formula  symmetry  functional  result
SrLa2NiTe5  P2_1/m, monoclinic  r²SCAN  largest local moment 0.76 Bohr magnetons; μ_0M_s 0.03 T; unsigned degree of spin polarisation at EF 13 %; FM stabilisation energy against the most favourable competing order 55 meV per magnetic atom
La2Pd3Pb5(041) surface  Cmc2_1, orthorhombic  r²SCAN  surface energy σ 0.75 J m-2